Task: estimate the r2SCAN result for Sn$_{Hf}$ in HfTa$_{2}$N [P4/nmm] (on 1 of 8 sublattice sites).
Answer: a-axis lattice constant 3.333 angstrom, unit cell dimension c 10.98 angstrom, average nearest-neighbor distance at the 5-coordinate dopant site 2.483 angstrom and ΔV/V (per-atom volumes) 0.923 %

Q: What does PBEsol give for Al$_{Fe}$ in FePdNi$_{2}$N [P4/mmm] (on 1 of 6 sublattice sites)?
A: The a-axis lattice constant is 3.744 angstrom, the unit cell dimension c is 3.827 angstrom, the average nearest-neighbor distance at the 2-coordinate dopant site is 2.035 angstrom and the ΔV/V (per-atom volumes) is 0.500 %.

Task: estimate the r2SCAN result for Hf$_{Mg}$ in MgCN$_{2}$ [R$\bar{3}$m] (on 1 of 16 sublattice sites).
Answer: a-axis lattice constant 3.246 angstrom, unit cell dimension c 14.26 angstrom, average nearest-neighbor distance at the 6-coordinate dopant site 2.189 angstrom and ΔV/V (per-atom volumes) 0.397 %

Task: estimate the HSE06 result for Hg$_{Al}$ (5-fold site) in andalusite (Al$_{2}$SiO$_{5}$) (on 1 of 8 sublattice sites).
Answer: a-axis lattice constant 8.144 angstrom, b-axis lattice constant 8.095 angstrom, unit cell dimension c 5.555 angstrom, average nearest-neighbor distance at the 5-coordinate dopant site 2.116 angstrom and ΔV/V (per-atom volumes) 7.021 %

Task: estimate the r2SCAN result for Ni$_{Cu}$ (site 1 of 2) in famatinite Cu$_{3}$SbS$_{4}$ [I$\bar{4}$2m] (on 1 of 12 sublattice sites).
Answer: a-axis lattice constant 5.376 angstrom, unit cell dimension c 10.68 angstrom, average nearest-neighbor distance at the 4-coordinate dopant site 2.173 angstrom and ΔV/V (per-atom volumes) -0.361 %

Task: estimate the r2SCAN result for Ta$_{2}$AuAl [P4/mmm].
Answer: a-axis lattice constant 2.864 angstrom and unit cell dimension c 8.202 angstrom

Q: What does r2SCAN give for Ni$_{Au}$ in LaAuBi$_{2}$ [P4/nmm] (on 1 of 8 sublattice sites)?
A: The a-axis lattice constant is 4.694 angstrom, the unit cell dimension c is 10.18 angstrom, the average nearest-neighbor distance at the 12-coordinate dopant site is 3.193 angstrom and the ΔV/V (per-atom volumes) is -0.444 %.

Task: estimate the r2SCAN+D3(BJ) result for Br6 Li2 Th1 [#162].
Answer: a-axis lattice constant 6.930 angstrom, unit cell dimension c 6.357 angstrom, ρ 4.555 g cm⁻³, nearest-neighbor distance averaged over all atoms 2.769 angstrom and average spacing between neighboring layers 6.357 angstrom